{"compound": "orthorhombic Gd3AlO6", "space_group": "Cmc21", "system": "neutral V_Al center, 40-site supercell", "method": "r2SCAN", "net spin magnetization integrated over the cell [Bohr magnetons]": 83, "largest single-site spin moment (m_max) [Bohr magnetons]": 6.742}